Computed values

FeCo4 (I4/m), j: 1.5, double counting: fixed, bands: r2scan, kelvin: 600
functional: r2SCAN+DMFT at 600 K with J = 1.5 eV and a fixed double counting
sensitivity of the electrical resistivity to a factor-of-ten decrease in the assumed scattering rate: 7 %
DMFT power factor in the paramagnetic state at 600 K: 0.7 μW/(cm K²)
paramagnetic-state electron thermal conductivity at 600 K from dynamical mean-field theory: 15.1 W/mK

orthorhombic diruthenium trisilicide
functional: DFT-r2SCAN
shear modulus of elasticity: 128 GPa
modulus of elasticity: 321 GPa

In1 Sb3 Se6 (#11)
functional: DFT-HSE06
calculated smallest valence-to-conduction band separation at the same k-point: 0.64 eV

Au3 In4 Sr2 (#189)
functional: DFT-r2SCAN
theoretical density: 8.98 g/cm³
energy relative to the most stable decomposition products: -10 meV per atom
cohesive energy: 3.25 eV per atom
electronic density of states at the Fermi level N(EF): 0.40 per eV per atom

Hg2 Se4 Sn1 (#82)
functional: r2SCAN+rVV10
κ_lat along the a axis at 300 K from the phonon Boltzmann equation in r2SCAN: 1.08 W/mK
b-axis lattice thermal conductivity at 300 K from the Boltzmann transport equation with r2SCAN: 1.08 W/mK
c-axis κ_lat at 300 K from first-principles Boltzmann transport (r²SCAN): 0.79 W/mK
thermal-conductivity-weighted median phonon mean free path at 300 K from r2SCAN BTE calculations: 41.2 nm
isotope-pure κph at T = 300 K, averaged over directions (BTE, r2SCAN): 0.99 W/mK
four-phonon contribution to the total scattering rate of heat-carrying phonons at 300 K (BTE, r2SCAN): 21.3 %

Nb1 Ni2 Sn2 Y1 (#160)
functional: DFT-r2SCAN
theoretical density: 7.63 g/cm³
energy relative to the most stable decomposition products: -64 meV per atom
cohesive energy: 4.96 eV per atom

Li1 Mn2 O11 P3 (#5)
functional: DFT-r2SCAN
formation energy from the elements: -2.3 eV per atom

Co3 Fe1 Ge1 (#198)
functional: DFT-r2SCAN
magnetization M: 1.6 μB per atom

antiperovskite Tm₃InN
functional: r2SCAN+rVV10
bulk modulus: 105 GPa

Cu1 Pd1 Sr2 (#11)
functional: DFT-r2SCAN
shear modulus of elasticity: 19 GPa
modulus of elasticity: 48 GPa

chalcopyrite zinc silicon diphosphide (#122)
functional: DFT-r2SCAN
orientationally averaged coefficient of linear thermal expansion αL at 300 K from fully quasiharmonic r²SCAN calculations: 5.4 ppm/°C
percentage of the positive CTE contribution offset by negative-Grüneisen modes at 300 K (r2SCAN): 3 %
experimental value: linear thermal expansion coefficient = 4.4 10⁻⁶/K (chalcopyrite, polycrystal, 298 K)

Zr5O2 (C2/c)
functional: DFT-r2SCAN
hyperbolic bandwidth: 0.00 eV
chroma C*: 2
L*: 76.3
a* value: -1
CIE 1976 colour parameter b*: 1
minimum plasma energy over polarizations: 1.72 eV